First-principles data

* AlN (P63/mmc, No. 194): AM05 (remark: doubtful: it includes the strain energy of another functional's geometry) energy relative to zinc blende 236.5 meV/atom
* GaP (P63/mmc): GGA-PBE (remark: doubtful: it includes the strain energy of another functional's geometry) energy relative to zinc blende 408.4 meV/atom
* rock-salt MgSe (Fm-3m, No. 225): GGA-PBE energy relative to zinc blende -19.74 meV/atom
* rock-salt CdS, starting from the Pmmn structure: GGA-PBE (remark: doubtful: it includes the strain energy of another functional's geometry) energy relative to zinc blende 137.7 meV/atom
* CuI (P4/nmm, No. 129): PBE+D3(BJ) energy relative to zinc blende 0.14 meV/atom
* wurtzite ZnSe (P63mc, No. 186): r2SCAN+D3(BJ) (remark: doubtful: it includes the strain energy of another functional's geometry) energy relative to zinc blende 4.75 meV/atom
* wurtzite CdTe (P63mc, No. 186): SevenNet-0 (machine-learned potential) energy relative to zinc blende 0.02 meV/atom
* GaN (P63/mmc, No. 194): WC energy relative to zinc blende 569.7 meV/atom